{"compound": "C3H9ClPb", "space_group": "P21/m", "system": "at 4 GPa", "method": "HISS+SOC", "computed band gap [eV]": 5.71}